First-principles data

crystal	space group	functional	result
B3Mo5	I4/mcm	r2SCAN meta-GGA	Mo root mean square displacement (1D RMSD) at 0 K 0.031 Å; B root mean square displacement (1D RMSD) at 0 K 0.057 Å
Heusler AlCu2Zr	-	r2SCAN meta-GGA	Cu root mean square displacement (1D RMSD) at 0 K 0.049 Å; Zr root mean square displacement (1D RMSD) at 0 K 0.037 Å; Al root mean square displacement (1D RMSD) at 0 K 0.051 Å
Mn2O6Sr3	R-3c	r2SCAN+U	Sr root mean square displacement (1D RMSD) at 0 K 0.038 Å; Mn root mean square displacement (1D RMSD) at 0 K 0.039 Å; O root mean square displacement (1D RMSD) at 0 K 0.056 Å
Ca2CuP3Zn2	P6_3/mmc	r2SCAN meta-GGA	Ca root mean square displacement (1D RMSD) at 0 K 0.051 Å; Cu root mean square displacement (1D RMSD) at 0 K 0.045 Å; Zn root mean square displacement (1D RMSD) at 0 K 0.047 Å; P root mean square displacement (1D RMSD) at 0 K 0.049 Å
B6Co21Ga2	Fm-3m	r2SCAN meta-GGA	Co root mean square displacement (1D RMSD) at 0 K 0.040 Å; Ga root mean square displacement (1D RMSD) at 0 K 0.045 Å; B root mean square displacement (1D RMSD) at 0 K 0.059 Å
AlCaFO4Sr2	Fmmm	r2SCAN meta-GGA	Sr root mean square displacement (1D RMSD) at 0 K 0.040 Å; Ca root mean square displacement (1D RMSD) at 0 K 0.047 Å; Al root mean square displacement (1D RMSD) at 0 K 0.042 Å; O root mean square displacement (1D RMSD) at 0 K 0.062 Å; F root mean square displacement (1D RMSD) at 0 K 0.065 Å
cobalt(III) oxide	Pbca	r2SCAN+U	Co root mean square displacement (1D RMSD) at 0 K 0.031 Å; O root mean square displacement (1D RMSD) at 0 K 0.045 Å
Sb4SnTe7	P-3m1	r2SCAN+rVV10	Sn root mean square displacement (1D RMSD) at 0 K 0.045 Å; Sb root mean square displacement (1D RMSD) at 0 K 0.045 Å; Te root mean square displacement (1D RMSD) at 0 K 0.041 Å
In2MgN2	R-3m	r2SCAN meta-GGA	Mg root mean square displacement (1D RMSD) at 0 K 0.056 Å; In root mean square displacement (1D RMSD) at 0 K 0.034 Å; N root mean square displacement (1D RMSD) at 0 K 0.055 Å
B2GeO6Sr	R-3	r2SCAN meta-GGA	Sr root mean square displacement (1D RMSD) at 0 K 0.041 Å; Ge root mean square displacement (1D RMSD) at 0 K 0.034 Å; B root mean square displacement (1D RMSD) at 0 K 0.050 Å; O root mean square displacement (1D RMSD) at 0 K 0.054 Å
Ba2N3Ta	C2/c	r2SCAN meta-GGA	Ba root mean square displacement (1D RMSD) at 0 K 0.039 Å; Ta root mean square displacement (1D RMSD) at 0 K 0.029 Å; N root mean square displacement (1D RMSD) at 0 K 0.064 Å
Ba3F10Nb	Cmcm	r2SCAN meta-GGA	Ba root mean square displacement (1D RMSD) at 0 K 0.038 Å; Nb root mean square displacement (1D RMSD) at 0 K 0.034 Å; F root mean square displacement (1D RMSD) at 0 K 0.065 Å